* NiTa2O6 in P42/mnm, (001) surface, 4.5 Å film: r2SCAN conduction band minimum below the vacuum level 7.12 eV
* Pd$_2$RbF$_5$ in #74, neutral fluorine vacancy (V$_{F}$) (site 2 of 2), calculated in a cell of 32 atoms: HISS DOS within ~0.4 eV of E$_F$ 0.132 states/eV per atom
* ordered Cs$_{0.5}$Rb$_{0.5}$CdP in #164, carbon dopant on a phosphorus site (C$_{P}$), 1-in-8 replacement: LDA (remark: doubtful: it includes the strain energy of another functional's geometry) energy of substitution 4.66 eV
* Sc2Sb2S3Se3 in R3m, N substituting for S (site 1 of 3), 1 in 12: HSE06+D3(BJ) (remark: doubtful) energy of substitution 2.90 eV
* FeCo3 in R-3m, neutral Fe vacancy, 36-atom cell: r2SCAN DOS within ~0.4 eV of E$_F$ 0.725 states/eV per atom, spin polarization near the Fermi level -63.03 %, largest on-site spin moment 2.911 μ_B
* IrMoTi3 in Cmcm: HSE06 (remark: doubtful: it includes the strain energy of another functional's geometry) heat of formation -0.58 eV/atom
* VNbTi in #129, neutral vanadium vacancy (Vac$_{V}$), 24 atoms per supercell, pure elements as reference: r2SCAN+D3(BJ)-ATM ΔE$_f$ 2.50 eV
* AuRuNb in #63: r2SCAN+SOC (remark: doubtful: it includes the strain energy of another functional's geometry) heat of formation -0.20 eV/atom
* CoY$_3$Te in #11: MACE-MPA-0 (machine-learned potential) atomic volume 26.1 Å³ per atom
* Pd$_6$Y$_2$B in #225: r2SCAN+rVV10 DOS within ~0.4 eV of E$_F$ 0.401 states/eV per atom
* GaZn$_7$La$_2$ in #115, neutral zinc vacancy (V$_{Zn}$) (site 2 of 5), calculated in a cell of 30 atoms: r2SCAN+SOC DOS within ~0.4 eV of E$_F$ 0.551 states/eV per atom
* PtNbS$_3$Se in #6, neutral platinum vacancy (V$_{Pt}$), 24 atoms per supercell, pure elements as reference: r2SCAN+D3(BJ) ΔE$_f$ 0.59 eV